First-principles data

Task: estimate the r2SCAN meta-GGA result for a Ga atom (bonded to 4 O; 3.91 Å from the defect) at an O vacancy holding one H (charge +1; as H on metal; the missing O was bonded to 3 In; nearest metals In at 2.2 Å, In at 2.2 Å, In at 3.0 Å, Zn at 3.2 Å and In at 3.7 Å) in a-InGaZnO4 at a low density of 4.75 g/cm³ (remark: not checked against measurements; a learned potential made the glass; without the cell's charged background, about 0.2 eV higher per unit of positive charge; with the core hole its sign may differ).
Answer: Ga 1s binding energy shift in the initial-state approximation, relative to the Ga mean in the pristine film 0.36 eV and defect-induced initial-state shift in the Ga 1s binding energy of the same atom 0.00 eV